formula & symmetry & method & theoretical smallest direct gap [eV] \\
\hline
Cl$_4$CsFeLi & P$\bar{1}$ & HSE06 & 3.94 \\